Calculated properties

r2SCAN gives Th2GeAs (R-3m, rhombohedral) a mean atomic volume of 27.8 Å3/atom.
r2SCAN+rVV10 predicts that LiSn2Se3 (C2/m, monoclinic) has a mean atomic volume of 23.7 Å3/atom.